crystal & space group & system & method & remark & result \\
\hline
amorphous ZrB2 & - & without spin & RPBE on rescaled r2SCAN cells & not checked against measurements; a learned potential made the glass & specific mass 5.48 g/cc \\
HfO2 (polar orthorhombic Pca2₁) doped with Lu on 6.25% of the cation sublattice and charge-balanced by vacancies on 1.56% of O sites & - & fully relaxed, single Hf30Lu2O63 SQS & r2SCAN+rVV10 & - & mass per unit volume 10.438 g/cc; ω_eff of the polar phonons 307 1/cm \\
HfO2 (polar orthorhombic Pca2₁) doped with Al on 6.25% of the cation sublattice and charge-balanced by vacancies on 1.56% of O sites & - & (111) growth plane, +1% biaxial strain, disorder represented by a single quasi-random Hf30Al2O63 supercell & r2SCAN+rVV10 & - & mass per unit volume 10.045 g/cc; ω_eff of the polar phonons 288 1/cm \\
Hf0.5Zr0.5O2 (polar orthorhombic Pca2₁) doped with Sc on 6.25% of the cation sublattice and charge-balanced by vacancies on 1.56% of O sites & - & (111) growth plane, -3% biaxial strain, disorder represented by a single quasi-random Hf15Zr15Sc2O63 supercell & r2SCAN+rVV10 & - & mass per unit volume 8.243 g/cc; ω_eff of the polar phonons 322 1/cm \\
SiTa2 & No. 140 & site-exchange disorder, LRO parameter 0.74, ordered = 1, random = 0 & GGA-PBEsol & - & mass per unit volume 13.4 g/cc; ΔV/V_0 vs. the defect-free crystal with equal site count (uncertainty ≥ 0.5 percentage points) 2.2 % \\
solid Ni(C8H17N4)2 (C8H17N4 has SMILES CN(C)N=CC=N[N-]C(C)(C)C) & - & molecular solid crystallizing in P-1, primitive cell containing 2 formula units & rev-vdW-DF2 & - & volumetric mass density 1.324 g/cc \\
Ru2Al3 & I4/mmm & randomly placed Al atoms on Ru sites, 3.0 per 100 lattice sites, or 8% of the Ru sites & GGA-PBEsol & - & mass per unit volume 6.63 g/cc; ΔV/V_0 vs. the defect-free crystal with equal site count (uncertainty ≥ 0.5 percentage points) 1.0 % \\
solid Ti(C11H19NSi)Cl2 (C11H19NSi has SMILES CC(C)(C)[N-][Si](C)(C)c1ccc[cH-]1) & - & crystalline molecular solid, P-1, 2 formula units per primitive unit cell, crystallographic disorder removed in the model & rev-vdW-DF2 & - & volumetric mass density 1.401 g/cc \\
AlCu & No. 12 & randomly distributed Al vacancies, concentration 24% on the aluminum sublattice, 12.0 per 100 sites overall & GGA-PBEsol & the lattice partly rebuilt itself on relaxing; a cell changed shape, which a film might not allow; not fully relaxed & mass per unit volume 5.91 g/cc; ΔV/V_0 vs. the defect-free crystal with equal site count (uncertainty ≥ 0.5 percentage points) -13.4 % \\
amorphous-phase Ta36Al24N40 & - & generated by melt quenching & GGA-PBEsol & a learned potential made the glass & gravimetric density 9.81 g/cc \\
wurtzite AlN with Mg on 8.33% of the cation sites and O on 8.33% of the anion sites & - & fully relaxed, single Al44Mg4N44O4 SQS & r2SCAN+rVV10 & - & mass per unit volume 3.240 g/cc; effective polar phonon frequency perpendicular to c 662 1/cm; effective polar optical phonon frequency parallel to the c axis 593 1/cm \\
wurtzite Al0.83Sc0.17N with In on 12.5% of the cation sites & - & stress-free, one quasi-random Al34Sc8In6N48 cell & r2SCAN+rVV10 & - & mass per unit volume 3.962 g/cc; effective polar phonon frequency perpendicular to c 610 1/cm; effective polar optical phonon frequency parallel to the c axis 533 1/cm \\